Relaxed structures from a DFT study of interstitial H in amorphous In-W oxide (In:W = 5:1)

They can include metastable forms and reference structures, such as a clean host or a free molecule. Learned potentials proposed many of the starting structures, and made any amorphous part.

A periodic cell (HIn50O105W10, charge -1), relaxed in r2SCAN:
166
Lattice="13.1291 0 0 0 13.1291 0 0 0 13.1291" pbc="T T T"
O 10.18 0.269 0.011
In 9.552 4.811 0.025
O 10.531 6.751 0.018
O 7.762 5.764 0.094
In 3.627 9.629 0.319
O 3.189 1.304 0.485
In 9.347 8.407 0.477
H 12.936 12.825 0.731
O 0.482 9.924 0.897
In 9.182 11.708 0.908
O 5.162 5.101 1.195
O 12.831 5.633 1.178
In 12.511 8.031 1.166
O 5.562 9.445 1.239
O 3.142 11.487 1.206
O 6.064 1.96 1.525
W 12.588 3.934 1.494
O 10.71 3.952 1.546
In 9.824 1.767 1.582
O 1.317 3.263 1.649
O 7.996 0.255 1.714
O 7.997 7.851 1.926
In 6.96 6.028 1.976
O 2.764 8.573 2.076
O 10.791 8.745 2.087
O 8.08 10.353 2.141
O 11.906 1.861 2.252
In 1.546 10.802 2.447
In 3.187 0.725 2.455
W 6.704 9.205 2.534
O 10.525 12.065 2.511
In 5.351 3.574 2.627
O 2.34 5.882 2.601
O 5.089 12.88 2.781
In 12.415 13.027 2.816
W 6.648 0.567 2.932
O 1.426 12.942 2.861
O 7.442 4.297 2.991
O 0.287 7.87 3.062
O 5.978 7.515 3.171
W 2.066 7.497 3.346
O 3.566 2.565 3.353
O 12.893 4.029 3.441
In 1.974 3.963 3.537
In 10.912 10.197 3.515
O 9.51 1.971 3.633
O 12.851 11.084 3.596
O 5.994 10.171 3.897
O 6.428 1.988 4.027
O 4.802 4.856 4.134
O 2.079 9.732 4.301
O 7.475 12.692 4.29
In 11.508 2.659 4.363
O 3.47 7.5 4.601
In 8.109 3.271 4.722
O 8.153 8.746 4.739
O 11.644 0.508 4.817
In 5.421 6.736 4.986
O 9.593 11.095 5.044
In 9.527 0.149 5.121
O 1.181 6.754 5.059
O 10.319 7.046 5.061
In 7.416 10.765 5.275
O 11.924 9.322 5.429
O 10.102 3.995 5.486
O 7.634 6.148 5.466
In 0.591 10.598 5.495
O 2.43 3.969 5.608
In 12.418 7.306 5.637
In 4.541 3.452 5.651
In 3.573 9.478 5.777
O 1.687 12.633 5.82
O 4.205 1.339 5.935
W 8.823 7.569 5.89
O 4.086 11.622 5.854
O 8.688 1.743 6.109
O 12.716 2.557 6.14
O 5.422 8.64 6.116
O 6.517 3.437 6.356
In 2.658 6 6.416
In 13.058 0.525 6.492
O 12.172 5.369 6.53
W 3.342 13.075 6.62
O 4.757 5.556 6.663
In 10.672 10.616 6.832
O 12.543 11.617 6.838
W 10.609 4.715 7.118
O 9.545 8.819 7.104
O 3.01 7.855 7.225
O 1.856 10.04 7.206
In 1.062 3.372 7.304
In 6.83 5.364 7.349
O 7.149 10.568 7.269
O 9.672 12.567 7.361
O 1.92 1.399 7.527
O 9.918 6.315 7.558
O 7.558 7.444 7.591
O 0.233 7.827 7.66
In 7.551 2.135 7.774
O 8.569 4.167 7.836
O 1.555 5.199 7.957
In 5.99 8.983 8.059
O 3.969 12.781 8.268
O 6.903 0.294 8.382
W 1.681 8.515 8.392
O 11.135 3.714 8.503
O 12.526 0.495 8.591
In 8.081 11.75 8.714
O 11.084 10.574 8.849
In 10.51 0.673 8.937
In 12.953 11.379 8.997
In 9.1 7.966 9.09
O 3.822 9.43 9.079
O 5.693 2.532 9.255
O 6.168 5.283 9.265
O 1.625 12.2 9.43
O 8.976 2.061 9.528
In 1.317 1.069 9.57
O 0.807 3.07 9.636
O 3.566 4.261 9.636
O 2.303 7.271 9.72
O 0.891 9.587 9.711
In 8.833 4.206 9.93
O 8.362 9.88 9.939
In 3.432 11.27 9.863
O 6.184 8.26 9.998
O 6.247 11.258 9.964
In 5.763 0.4 10.084
In 1.687 5.182 10.063
W 5.221 4.005 10.225
O 8.703 6.289 10.226
O 9.457 12.47 10.279
O 10.675 8.356 10.368
O 12.818 5.413 10.507
In 4.153 7.942 10.643
In 12.12 3.44 10.71
In 10.361 10.457 10.805
O 11.303 1.479 10.923
O 4.017 12.952 10.966
O 7.121 4.035 11.192
O 12.342 11.432 11.219
O 10.395 4.448 11.302
O 4.972 5.992 11.348
In 11.549 6.775 11.299
W 6.831 10.016 11.324
In 7.02 6.492 11.365
In 9.07 1.106 11.515
O 1.194 0.924 11.74
O 7 0.948 11.655
O 5.077 9.781 11.8
O 2.485 10.695 11.814
O 4.792 3.25 11.869
In 0.542 9.882 11.915
O 2.224 4.654 12.136
O 7.632 8.486 12.143
In 12.235 0.167 12.289
O 12.958 7.987 12.275
O 7.481 11.175 12.467
O 3.308 7.767 12.571
In 2.747 12.693 12.587
In 1.891 2.722 12.803
In 6.635 2.659 12.785
O 10.047 10.221 12.842
O 12.78 3.185 12.896
O 8.784 2.715 13.124
In 3.714 5.761 13.052

A periodic cell (HIn50O105W10, charge -1), relaxed in HSE06:
166
Lattice="13.1291 0 0 0 13.1291 0 0 0 13.1291" pbc="T T T"
O 10.171 0.264 0.011
O 7.755 5.703 0.103
In 3.624 9.611 0.314
O 3.175 1.303 0.482
In 9.364 8.405 0.463
H 12.946 12.833 0.714
O 0.496 9.975 0.918
In 9.196 11.702 0.908
O 5.147 5.147 1.23
O 12.822 5.621 1.185
In 12.552 8.112 1.205
O 3.15 11.463 1.194
O 5.546 9.421 1.258
O 6.095 1.987 1.527
O 10.713 3.946 1.523
W 12.582 3.938 1.496
In 9.825 1.764 1.575
O 7.993 0.247 1.715
O 1.304 3.262 1.653
O 7.995 7.849 1.88
In 6.978 6.022 1.982
O 2.751 8.547 2.076
O 10.804 8.767 2.078
O 8.072 10.341 2.101
O 11.893 1.846 2.252
In 3.183 0.758 2.45
W 6.715 9.196 2.515
In 1.572 10.83 2.465
O 10.557 12.033 2.485
In 5.357 3.59 2.62
O 2.315 5.887 2.677
O 5.089 12.916 2.756
O 1.433 12.959 2.837
In 12.416 13.027 2.818
W 6.651 0.574 2.921
O 7.444 4.306 3.01
O 0.294 7.878 3.081
O 6.037 7.512 3.192
O 3.563 2.59 3.327
O 12.88 4.013 3.432
W 2.067 7.511 3.371
In 1.96 3.958 3.535
In 10.944 10.203 3.519
O 9.512 1.97 3.622
O 12.869 11.102 3.613
O 6.043 10.157 3.885
O 6.436 1.981 4.016
O 4.84 4.85 4.144
O 2.085 9.746 4.303
O 7.475 12.696 4.271
In 11.505 2.652 4.354
O 3.476 7.527 4.607
In 8.107 3.257 4.713
O 11.626 0.511 4.817
O 8.197 8.746 4.768
In 5.411 6.746 4.98
O 9.614 11.111 5.036
In 9.523 0.156 5.128
O 1.188 6.805 5.097
O 10.334 7.041 5.081
In 7.453 10.771 5.248
O 11.929 9.325 5.432
O 10.105 3.97 5.489
O 7.647 6.163 5.48
In 0.592 10.591 5.506
O 2.437 3.991 5.593
In 4.544 3.471 5.654
In 12.427 7.319 5.679
In 3.549 9.483 5.811
O 4.052 11.65 5.836
O 1.662 12.653 5.826
W 8.846 7.56 5.905
O 4.162 1.365 5.951
O 8.662 1.733 6.095
O 12.74 2.546 6.107
O 5.397 8.651 6.128
O 6.511 3.427 6.365
In 2.655 6.011 6.437
In 13.032 0.522 6.492
O 12.155 5.377 6.529
O 4.759 5.569 6.647
W 3.313 13.086 6.61
In 10.667 10.616 6.833
O 12.538 11.611 6.839
W 10.603 4.713 7.105
O 9.569 8.807 7.119
O 1.852 10.03 7.2
O 7.175 10.58 7.235
In 1.074 3.358 7.274
In 6.836 5.355 7.332
O 3.007 7.854 7.252
O 9.662 12.563 7.361
O 1.89 1.402 7.544
O 9.904 6.3 7.549
O 7.582 7.439 7.591
O 0.257 7.828 7.688
In 7.548 2.121 7.766
O 8.568 4.155 7.824
O 1.577 5.158 7.96
In 6.074 8.969 8.017
O 3.902 12.759 8.251
O 6.899 0.297 8.4
W 1.694 8.516 8.431
O 11.133 3.727 8.476
O 12.493 0.496 8.573
In 8.075 11.75 8.706
O 11.073 10.589 8.848
In 10.494 0.652 8.943
In 12.936 11.372 8.992
In 9.124 7.952 9.098
O 3.698 9.43 9.133
O 6.156 5.228 9.226
O 5.661 2.498 9.301
O 8.983 2.048 9.513
O 1.57 12.221 9.47
In 1.258 1.083 9.572
O 0.772 3.076 9.648
O 3.574 4.254 9.68
O 2.282 7.251 9.729
O 0.868 9.591 9.714
In 8.822 4.199 9.906
O 8.367 9.86 9.915
In 3.362 11.282 9.861
O 6.144 8.303 9.952
O 6.276 11.255 9.958
In 5.78 0.376 10.112
In 1.678 5.155 10.064
W 5.232 3.992 10.23
O 8.666 6.279 10.197
O 9.445 12.464 10.275
O 10.691 8.352 10.366
O 12.823 5.415 10.558
In 4.149 7.952 10.632
In 12.109 3.443 10.731
In 10.344 10.452 10.793
O 11.308 1.468 10.927
O 4.038 12.909 10.969
O 7.132 4.022 11.168
O 12.317 11.432 11.227
O 10.365 4.399 11.277
O 5.011 6.012 11.319
In 11.608 6.822 11.322
W 6.825 10.001 11.302
In 7.042 6.478 11.393
In 9.081 1.105 11.51
O 1.203 0.931 11.741
O 7.019 0.947 11.657
O 5.091 9.779 11.809
O 2.467 10.705 11.828
O 4.832 3.297 11.904
In 0.529 9.932 11.933
O 2.246 4.636 12.14
O 7.627 8.466 12.105
In 12.23 0.164 12.287
O 12.959 8.043 12.324
O 7.477 11.14 12.442
O 3.346 7.752 12.563
In 2.765 12.694 12.59
In 1.871 2.72 12.813
In 6.66 2.653 12.776
O 10.026 10.215 12.825
O 12.78 3.192 12.902
In 3.76 5.738 13.002
O 8.794 2.702 13.12
In 9.562 4.799 13.126
O 10.497 6.74 13.094

A periodic cell (HIn50O105W10, charge -1), relaxed in r2SCAN:
166
Lattice="13.1291 0 0 0 13.1291 0 0 0 13.1291" pbc="T T T"
In 9.651 4.69 0.059
O 7.901 5.735 0.133
O 10.617 6.688 0.123
In 3.624 9.574 0.34
O 3.28 1.164 0.484
In 9.367 8.398 0.465
O 0.307 12.264 0.485
In 9.21 11.673 0.929
O 5.25 5.116 1.226
W 12.666 3.699 1.321
O 12.841 5.465 1.325
O 5.58 9.411 1.256
H 0.686 9.797 1.296
O 3.185 11.423 1.301
In 12.276 7.538 1.364
O 12.064 1.552 1.466
In 9.865 1.698 1.532
O 1.383 3.2 1.466
O 6.02 1.915 1.594
O 10.755 3.788 1.605
O 8.033 0.258 1.737
O 8.023 7.843 1.912
In 7.038 6.012 2.017
O 2.804 8.413 2.071
O 10.778 8.737 2.137
O 8.094 10.346 2.152
In 3.294 0.644 2.448
In 1.619 10.851 2.545
O 10.595 12.058 2.501
W 6.721 9.191 2.551
In 5.385 3.58 2.678
In 12.544 13.012 2.693
O 2.264 5.759 2.752
O 5.162 12.809 2.86
W 6.699 0.535 2.977
O 7.508 4.253 2.968
O 0.297 7.848 3.052
O 1.529 12.98 3.053
O 6.037 7.499 3.213
O 3.599 2.527 3.344
O 12.941 3.529 3.362
W 2.062 7.426 3.378
In 1.936 3.784 3.532
O 9.665 1.949 3.605
In 10.966 10.2 3.553
O 12.895 11.097 3.626
O 6.014 10.175 3.899
O 6.502 1.962 4.055
O 4.892 4.842 4.204
O 2.103 9.7 4.285
O 7.564 12.68 4.316
In 11.482 2.699 4.555
O 3.489 7.431 4.638
O 11.764 0.541 4.737
In 8.177 3.279 4.715
O 8.161 8.754 4.726
In 5.473 6.734 5.042
In 9.633 0.125 5.085
O 1.163 6.826 5.127
O 10.326 7.076 5.123
O 9.649 11.089 5.073
In 7.448 10.76 5.28
O 10.094 4.07 5.498
O 7.664 6.144 5.492
O 11.937 9.338 5.477
In 0.613 10.588 5.54
O 2.449 3.97 5.61
In 4.58 3.459 5.727
In 3.603 9.481 5.744
In 12.414 7.327 5.783
W 8.808 7.592 5.908
O 4.194 11.666 5.863
O 1.744 12.617 5.903
O 8.79 1.726 6.096
O 5.448 8.671 6.109
O 4.259 1.382 6.151
O 12.67 2.557 6.274
O 6.617 3.459 6.28
In 2.692 6.011 6.391
In 13.105 0.53 6.534
O 12.148 5.374 6.553
O 4.819 5.55 6.75
W 3.384 13.037 6.688
In 10.691 10.607 6.901
O 12.571 11.63 6.904
O 9.459 8.855 7.142
O 1.972 10.005 7.088
W 10.564 4.751 7.19
In 1.061 3.424 7.323
O 3.089 7.828 7.277
O 7.092 10.659 7.265
O 9.675 12.56 7.396
In 6.864 5.367 7.459
O 1.867 1.435 7.577
O 7.482 7.453 7.568
In 7.542 2.14 7.7
O 9.975 6.39 7.666
O 0.228 7.88 7.727
O 8.677 4.203 7.776
O 1.571 5.263 7.948
In 5.922 9.09 8.069
W 1.739 8.514 8.387
O 3.772 12.617 8.37
O 6.737 0.431 8.489
O 11.154 3.705 8.513
O 12.492 0.533 8.621
In 7.999 11.868 8.691
O 6.294 3.954 8.919
O 11.145 10.402 8.897
In 10.494 0.734 8.954
In 8.959 7.924 9.126
O 3.835 9.432 9.105
In 12.892 11.443 9.133
O 8.89 2.055 9.499
In 1.263 1.205 9.618
O 0.749 3.214 9.601
O 3.616 4.517 9.637
O 1.111 9.781 9.552
O 2.266 7.319 9.784
O 1.459 12.344 9.797
O 4.648 2.072 9.86
O 8.149 6.141 9.89
O 8.341 9.892 9.916
In 8.599 4.112 9.958
O 6.202 8.326 9.982
In 3.076 11.102 10.042
O 6.279 11.264 9.962
In 1.638 5.251 10.063
In 5.559 0.18 10.232
O 9.402 12.485 10.229
W 5.049 3.744 10.309
O 12.769 5.553 10.52
In 11.997 3.563 10.591
In 4.184 7.921 10.62
O 10.388 8.264 10.577
In 10.276 10.479 10.801
O 11.223 1.573 10.94
O 5.085 5.953 11.139
O 10.224 4.535 11.209
O 3.933 12.565 11.231
O 6.88 3.925 11.286
W 6.82 10.008 11.308
O 12.159 11.523 11.257
In 11.692 6.981 11.397
In 8.988 1.057 11.507
In 7.031 6.502 11.544
O 6.913 0.912 11.667
O 1.193 1.202 11.781
O 5.079 9.805 11.81
O 2.216 10.509 12.043
O 2.181 4.761 12.13
O 4.556 3.379 12.156
O 7.648 8.463 12.155
In 12.244 0.411 12.424
O 7.526 11.137 12.457
O 3.538 7.681 12.589
O 12.821 8.291 12.612
In 0.165 10.322 12.584
In 2.337 2.763 12.704
O 12.642 3.383 12.687
In 2.418 12.615 12.709
In 6.553 2.565 12.864
In 3.885 5.656 12.927
O 10.111 10.194 12.871
O 10.13 0.195 13.08
O 8.746 2.667 13.105

A periodic cell (HIn50O105W10, charge -1), relaxed in HSE06:
166
Lattice="13.1291 0 0 0 13.1291 0 0 0 13.1291" pbc="T T T"
In 9.646 4.688 0.035
O 10.611 6.707 0.084
O 7.903 5.721 0.158
In 3.619 9.565 0.332
O 3.263 1.165 0.487
In 9.364 8.405 0.475
O 0.309 12.282 0.47
In 9.221 11.676 0.936
W 12.654 3.689 1.318
O 5.231 5.157 1.25
O 12.814 5.448 1.323
O 5.559 9.398 1.283
H 0.708 9.822 1.304
O 3.183 11.397 1.281
In 12.262 7.52 1.369
O 12.056 1.564 1.507
In 9.87 1.709 1.525
O 1.364 3.199 1.467
O 6.038 1.935 1.596
O 10.747 3.792 1.576
O 8.027 0.251 1.744
O 8.014 7.845 1.901
In 7.043 6.011 2.029
O 2.803 8.398 2.078
O 10.784 8.733 2.139
O 8.08 10.338 2.116
In 3.284 0.682 2.45
W 6.723 9.19 2.544
O 10.62 12.029 2.488
In 1.645 10.858 2.559
In 5.382 3.593 2.661
In 12.552 13.006 2.684
O 2.248 5.77 2.772
O 5.152 12.842 2.841
W 6.696 0.536 2.97
O 7.499 4.264 2.993
O 0.302 7.846 3.033
O 1.541 12.977 3.03
O 6.067 7.502 3.227
O 3.583 2.56 3.307
O 12.931 3.54 3.36
W 2.054 7.434 3.38
In 1.919 3.8 3.526
In 11 10.194 3.548
O 9.675 1.95 3.59
O 12.911 11.105 3.63
O 6.056 10.168 3.902
O 6.51 1.953 4.044
O 4.921 4.825 4.207
O 2.101 9.703 4.292
O 7.557 12.676 4.3
In 11.488 2.693 4.546
O 3.472 7.434 4.64
O 11.754 0.545 4.731
In 8.172 3.261 4.704
O 8.184 8.757 4.774
In 5.444 6.739 5.024
In 9.638 0.125 5.051
O 1.151 6.841 5.128
O 10.323 7.079 5.139
O 9.664 11.102 5.06
In 7.477 10.768 5.276
O 10.092 4.041 5.505
O 7.661 6.164 5.502
O 11.94 9.338 5.473
In 0.609 10.59 5.544
O 2.446 3.98 5.594
In 4.573 3.468 5.726
In 12.414 7.335 5.797
In 3.576 9.473 5.773
W 8.821 7.588 5.937
O 4.142 11.681 5.854
O 1.712 12.632 5.908
O 4.207 1.393 6.116
O 8.785 1.708 6.056
O 5.413 8.659 6.124
O 12.685 2.55 6.256
O 6.602 3.416 6.314
In 2.669 6.013 6.395
In 13.08 0.525 6.533
O 12.12 5.389 6.55
O 4.803 5.547 6.716
W 3.354 13.052 6.675
In 10.681 10.617 6.892
O 12.557 11.627 6.892
O 1.948 9.986 7.09
W 10.553 4.751 7.177
O 9.478 8.848 7.162
In 1.072 3.403 7.313
O 3.069 7.819 7.288
O 7.105 10.644 7.253
In 6.856 5.354 7.394
O 9.649 12.559 7.397
O 1.853 1.434 7.59
O 9.939 6.375 7.641
O 7.502 7.434 7.597
In 7.592 2.098 7.681
O 0.245 7.856 7.736
O 8.663 4.191 7.776
O 1.591 5.221 7.952
In 5.971 9.055 8.048
O 3.764 12.638 8.34
W 1.736 8.505 8.409
O 6.767 0.421 8.491
O 11.15 3.742 8.502
O 12.467 0.525 8.606
In 7.997 11.847 8.694
O 11.108 10.477 8.889
In 10.48 0.685 8.967
O 6.29 4.183 8.991
In 8.997 7.924 9.144
O 3.771 9.43 9.13
In 12.886 11.426 9.122
O 8.907 2.053 9.487
O 1.063 9.756 9.546
In 1.216 1.195 9.613
O 0.715 3.203 9.602
O 3.589 4.48 9.718
O 1.448 12.336 9.741
O 4.81 2.118 9.835
O 2.255 7.299 9.786
In 8.58 4.127 9.941
O 8.34 9.87 9.924
O 8.278 6.182 10.011
O 6.165 8.338 9.964
In 3.072 11.128 10.026
O 6.292 11.263 9.968
In 1.62 5.232 10.069
In 5.591 0.183 10.237
O 9.386 12.479 10.243
W 5.076 3.787 10.34
O 10.484 8.305 10.517
In 11.987 3.554 10.597
O 12.766 5.547 10.571
In 4.173 7.928 10.619
In 10.276 10.482 10.804
O 11.239 1.542 10.937
O 10.202 4.432 11.213
O 5.102 5.966 11.172
O 3.928 12.597 11.192
O 6.907 3.911 11.307
W 6.816 9.998 11.306
O 12.165 11.501 11.263
In 11.739 7.032 11.402
In 9.008 1.068 11.508
In 7.046 6.495 11.569
O 6.942 0.89 11.673
O 1.21 1.194 11.764
O 5.09 9.797 11.822
O 2.222 10.534 12.026
O 2.199 4.747 12.147
O 7.642 8.457 12.145
O 4.583 3.376 12.167
In 12.242 0.378 12.402
O 7.505 11.117 12.447
O 3.524 7.685 12.577
O 12.834 8.313 12.65
In 0.193 10.334 12.59
In 2.323 2.759 12.71
O 12.639 3.365 12.698
In 2.443 12.616 12.708
In 6.567 2.532 12.855
In 3.885 5.666 12.931
O 10.073 10.193 12.863
O 10.137 0.196 13.088
O 8.747 2.647 13.112
